Simulation summary

HSE06 predicts that trigonal Cu3 S5 Se1 Y3 in P31m, no. 157 (remark: doubtful: it includes the strain energy of another functional's geometry) has a formation energy of -1.29 eV/atom. HSE06 gives cubic Au1 Co4 Lu1 in F-43m, no. 216 a formation energy of -0.31 eV/atom. PET-OMAD-S (machine-learned potential) predicts that orthorhombic Ag2 Pd1 Pt5 in Amm2, no. 38 has a formation energy of 0.05 eV/atom. r2SCAN predicts that tetragonal In2 Mg1 S4 in I-4, no. 82 has a formation energy of -1.03 eV/atom. r2SCAN gives triclinic Hg6 S2 Se1 Te3 in P1, no. 1 a formation energy of -0.20 eV/atom. PET-MAD-S 1.6 (machine-learned potential) predicts that tetragonal Ba3 S1 Te2 in I4/mmm, no. 139 has a formation energy of -2.22 eV/atom. PBEsol predicts that Ba3In2P4 in C2/c has a formation energy of -0.84 eV/atom. LDA gives tetragonal Cu2 Hf1 S4 Zn1 in I-42m, no. 121 (remark: doubtful: it includes the strain energy of another functional's geometry) a formation energy of -0.87 eV/atom. AM05 predicts that tetragonal Mg2 Pd3 Sc1 in P4/mmm, no. 123 has a formation energy of -0.75 eV/atom. r2SCAN predicts that monoclinic Br1 Cl2 Sc1 in C2/m, no. 12 (remark: doubtful: it includes the strain energy of another functional's geometry) has a formation energy of -2.34 eV/atom. PET-MAD-S 1.6 (machine-learned potential) gives SnSi5C6 in P31m a formation energy of -0.11 eV/atom. r2SCAN predicts that orthorhombic Al1 Ga1 Sc1 Zn2 in Imm2, no. 44 has a formation energy of -0.36 eV/atom. r2SCAN predicts that tetragonal Au1 In2 Sc3 in P4/mmm, no. 123 has a formation energy of -0.65 eV/atom. SevenNet-0 (machine-learned potential) predicts that tetragonal As1 Cd1 Rb1 in P4/nmm, no. 129 has a formation energy of -0.43 eV/atom. MS0 predicts that orthorhombic Ca3 Pd2 in Immm, no. 71 has a formation energy of -0.54 eV/atom. PBEsol predicts that tetragonal Ag1 Pt5 in P4/mmm, no. 123 has a formation energy of 0.01 eV/atom.